Simulation summary

Formula  Space group  System  Functional  Remark  Mass-weighted lattice relaxation ΔQ between the +2 and +1 charge states [amu^½ Å]  max. atomic displacement, +2/+1 [Å]
α-quartz SiO2  P3221  Se on O's site, net spin 2 μB at charge +2 and 1 μB at charge +1, in a metastable form at charge +1  HSE06  the spin is unsure  3.20  0.29